Calculated properties

FeSi-type RuGe / DFT (PBEsol) / a: 4.829 Å / ρ: 10.24 g/cc / mean nearest-neighbour (NN) spacing: 2.449 Å / shortest Ge–neighbor distance in the first coordination shell: 2.449 Å / largest Ge–ligand distance in the first coordination shell: 3.002 Å [measured: a = 4.85 Å (cubic)]